Na3LiSb2Nb2O12 in R3 was studied in MACE-MPA-0 (machine-learned potential) (remark: doubtful: the cell and its end members may not have kept one structure), where its ΔH_mix relative to Li2SbNbO6 (R3) and Na2SbNbO6 (R3) equals 12.75 meV atom⁻¹.